Formula, Space group, System, Method, Remark, Result
orthorhombic MoN, No. 62, "H in an interstitial position, energetically preferred site, H with 3 Mo and 4 N neighbors", DFT (r2SCAN), -, net Bader charge of hydrogen -0.16 e; QTAIM atomic basin volume of H 2.3 Å³
near-interface Ge2O≡Ge• center with added Cl in SiO2/Ge(001), -, 0.6 angstroms inside the germanium from interface 1, hybrid DFT (HSE06), "one site in one model; the site was built around H, so may be tight; a lower structure may be missing; not checked against measurements", "detachment energy of chlorine as a free atom, with the charge state staying at 0 2.70 eV; dissociation energy to release a free Cl atom with the Fermi level at the VBM of Ge (positive if bound) 2.56 eV; Cl detachment energy to a free atom (electron chemical potential at Ge midgap, positive if bound) 2.40 eV; E_b vs. free Cl atom (E_F = E_C of Ge, positive if bound) 2.07 eV"
wurtzite-type Al0.67Sc0.33N with lanthanum substituted on 16.7% of the cation sites, -, "(0001) film, ε_xx = ε_yy = -1%, single SQS cell (Al24Sc16La8N48)", r2SCAN+rVV10, -, CN_eff(Al) 3.9; average bond length of Al 1.916 Å; CN_eff(Sc) 4.0; average bond length of Sc 2.105 Å; CN_eff(La) 4.1; average bond length of La 2.372 Å
gaseous MoCl4(OH)⁻, -, "triplet, anion of: tetrachloro(hydroxo)molybdenum", ωB97X-D3(BJ), -, ∠(Cl–Mo–O)_max 119 degrees
gas-phase DEA reaction InH2 + e⁻ → InH⁻ + H, -, -, B2GP-PLYP-D3(BJ)//ωB97X-D3(BJ), not checked against measurements, thermodynamic threshold energy at 0 K 1.06 eV
the reaction C2* → 2 C* on Ru(10-15), -, -, RPBE//rev-vdW-DF2, not checked against measurements, "surface reaction energy ΔE, each adsorbate in its own cell 0.17 eV"
pristine α-Al2O3(0001), -, "Cl atom (bonded to Ta; Cl-Ta 2.44 Å) of intact adsorbed TaCl5, adsorption density 0.73 nm⁻²", HSE06 ΔSCF on r2SCAN+rVV10 geometries, not checked against measurements, ΔE_b(Cl 2p3/2) relative to the Ta-bound Cl site in an isolated TaCl5 molecule (2.27 Å from its non-H neighbor) -3.42 eV
clean (111) surface of copper, -, "HfCl4 adsorbed on a full inhibitor layer of iodoethane (bound by EtI → C2H5* + I*; 2.7 per nm²), less one molecule per cell,, lateral cell area 1.48 nm², under 10 Pa of gas", transition-state theory on optB88-vdW//r2SCAN+rVV10, not checked against measurements; with estimated vibrations, "log10(equilibrium coverage) of the molecularly adsorbed species at 250 °C, as a fraction of sites and with reactions neglected -2.9"
amorphous SiCN:H with a hydrogen content of 21 at.% (simulation cell Si46N32C26H28), -, "reaction Si-N + HF → Si-F + H-N of one molecule with one Si-N bond, one typical site, r(Si–N) = 1.79 Å, CN of attacked Si = 3 N + 1 C, CN of leaving N = 3 Si, θ(Si–N–Si) = 116°, 120° from the reacting bond", r2SCAN on r2SCAN+rVV10 geometries, not checked against measurements; the glass is a bond-switching model; this glass's gap and easiest reactions may be those of defects, energy of the molecular precursor state relative to the gas-phase molecule plus the empty glass -0.56 eV
reaction Rh(cyclo[CH2CH2CHCHCH2CHCHCH])(Cp)* → Rh(Cp)* + cyclo[CH2CH2CHCHCH2CHCHCH]* on Rh(211), -, -, rev-vdW-DF2, "this method missed its lab check; the barrier may be far too high, as the path may not begin at the reactant's lowest pose", barrier height from the adsorbed reactant to the transition state 0.91 eV
Ti(N(CH3)2)Cp adsorbed on Si/Ti-terminated C54-TiSi2(131) (axes a < b < c), -, -, optB88-vdW//rev-vdW-DF2, the same calculation in rev-vdW-DF2 missed its lab check, "formation energy relative to Ti(s), CH4(g), NH3(g) and H2(g) 3.08 eV"
gaseous WOF2⁺, -, "doublet, cation of: difluorooxotungsten", ωB97X-D3(BJ), -, W partial atomic charge (Hirshfeld) 1.30 e; O partial atomic charge (Hirshfeld) -0.14 e; Hirshfeld partial charge on each fluorine atom -0.08 e; Hirshfeld spin on W 0.98; Hirshfeld spin on O -0.01; Hirshfeld spin population on each F atom 0.02